Calculated properties

[HSE06 with spin-orbit coupling where it matters, at 300 K] GaCdSbSe (space group R3m), carriers: holes: hole density-of-states effective mass (HSE06) = 0.25 m_e
[HSE06 with spin-orbit coupling where it matters, at 300 K] Cu2InAlTeS3 (space group P1): hole density-of-states effective mass (HSE06) = 0.92 m_e
[HSE06 with spin-orbit coupling where it matters, at 300 K] cubic BAs (space group F-43m): hole density-of-states effective mass (HSE06) = 0.55 m_e
[HSE06 with spin-orbit coupling where it matters, at 300 K] PrTlTe2 (space group R-3m) (remark: without spin-orbit coupling): hole density-of-states effective mass (HSE06) = 0.20 m_e